Computed values

crystal; case; method; Os 5d contribution to the orbital from which the electron is removed in vertical ionisation [%]; Os 6s contribution to the orbital from which the electron is removed in vertical ionisation [%]; r_rms of the orbital vacated on vertical ionisation [Å]
gaseous OsI2; name: osmium diiodide; ωB97M-V//ωB97X-D3(BJ); 59; 38; 1.4